Ni4BGe in P4/mmm
functional: PBEsol+DMFT
theoretical bandgap energy: 0.00 eV

B2 VRu, under 12 GPa
functional: LDA
theoretical bandgap energy: 0.00 eV
observed: VRu (CsCl type, Pm-3m) at ambient pressure: band gap = 0 eV (a metal, no gap)

GeSbTe3 in P21/m
functional: HSE
theoretical bandgap energy: 0.00 eV

Ti2CrMo in P4/mmm
functional: HSE
theoretical bandgap energy: 0.00 eV

HAlSeO5 in C2/c, in the unit cell of HAlSO5
functional: DSH
theoretical bandgap energy: 7.89 eV

ordered In0.5Ga0.5S0.5Se0.5 in R3m, under biaxial strain of +1.6% in the (0001) plane, other dimensions fixed
functional: HSE06+D3
theoretical bandgap energy: 1.31 eV

Y2Si2O7 in P2_1/m, -1% (001) biaxial strain
functional: HSE
theoretical bandgap energy: 7.10 eV

InBi in P2/m, P2/m order with 50% unlike pairs
functional: LDA
theoretical bandgap energy: 0.00 eV

PdAlCl6 in P-1
functional: PBEsol+DMFT
theoretical bandgap energy: 0.44 eV

C6H12N2S4 in P-1, under 2 GPa
functional: rVV10
theoretical bandgap energy: 0.28 eV

V4Zr in I4/m
functional: PBEsol+DMFT
theoretical bandgap energy: 0.00 eV

BeCu2GeS4 in I-4, under biaxial strain of -1.5% in the (001) plane, other dimensions fixed
functional: HSE12s
theoretical bandgap energy: 2.69 eV

C10H6S2 in P-1
functional: M05-2X
theoretical bandgap energy: 5.61 eV

C4H12Br6O4Ta2 in P-1, under 1 GPa
functional: HSE12+SOC
theoretical bandgap energy: 3.86 eV

18R-ZnS in R3m
functional: HSE
theoretical bandgap energy: 3.50 eV
observed: ZnS (cubic, F-43m): band gap = 3.68 eV (298 K)

Ba3Au2Zn2P4 in P-3m1, -1% (0001) biaxial strain
functional: r²SCAN
theoretical bandgap energy: 0.00 eV

Hf2ScN in P63/mmc
functional: HSE
theoretical bandgap energy: 0.00 eV

V2Al in Cmcm
functional: HSE
theoretical bandgap energy: 0.00 eV

Ba5TaSb3O15 in P3m1
functional: TPSSh
theoretical bandgap energy: 2.13 eV

KMg4PAs2 in P4/mmm
functional: TASK
theoretical bandgap energy: 2.18 eV

Sc2TeS in R3m
functional: GGA-PBEsol
theoretical bandgap energy: 0.00 eV

Sr3PbH2 in Cmcm
functional: HISS
theoretical bandgap energy: 0.63 eV

Cu2ZnGeS4 in P1
functional: HSE
theoretical bandgap energy: 1.63 eV
observed: Cu2ZnGeS4 (orthorhombic, Pmn21): band gap = 2.1 eV

YZrGe in P4/nmm
functional: GGA-PBEsol
theoretical bandgap energy: 0.00 eV